Task: estimate the HSE06 (relaxed in HSE06) result for the molecular O2 interstitial defect in a-InGaZnO4 (void-adjacent site where it sits as triplet O2 in charge state 0, one O not bonded to any metal, the other bonded to Zn at 2.46 Å) (remark: a learned potential made the glass; not checked against measurements, and a related check on crystals missed; one site in one model).
Answer: (0/2-) transition level below the conduction band 0.81 eV, (0/-) acceptor level below the conduction band 1.29 eV and (-/2-) double acceptor level below the conduction band 0.32 eV